Simulation summary

| Crystal | Case | Theory | Remark | Mean qB(Ba) [e] | Mean qB(Hf) [e] | Mean qB(O) [e] |
|---|---|---|---|---|---|---|
| tetragonal P42/nmc HfO₂ with Ba substituting 3.12% of the cation sites and charge-compensating vacancies on 1.56% of the O sites | Hf₃₁BaO₆₃ SQS supercell, one configuration, matched to the polar phase's (111) plane at -1% biaxial strain, own lowest-energy orientation | r2SCAN+rVV10 | the tetragonal cell is distorted, and is tetragonal only on average | 1.54 | 2.73 | -1.37 |